Simulation summary

When SnO2 (tetragonal, P42/mnm) is measured, the formation enthalpy is -580.7 kJ/mol (298 K). DFT-r2SCAN predicts that anatase-type SnO2 [I4_1/amd, #141] has a formation enthalpy of -1.81 eV atom⁻¹. PET-OMat-S (machine-learned potential) predicts that MoReS4 [P-6m2, #187] (remark: doubtful: it includes the strain energy of another functional's geometry) has a formation enthalpy of -0.58 eV atom⁻¹. DFT (LDA) gives Ni2AgAl [Fm-3m, #225] a formation enthalpy of -0.23 eV atom⁻¹. AM05 predicts that HfZrTiN3 [P3m1, #156] (remark: doubtful: it includes the strain energy of another functional's geometry) has a formation enthalpy of -2.05 eV atom⁻¹.